DFT results

## RhPO<sub>4</sub> (Cmcm)
DFT-r2SCAN results
high-frequency dielectric constant ε<sub>∞</sub> used in the polaron model: 4.87
zero-frequency permittivity ε(0) used in polaron modelling: 7.7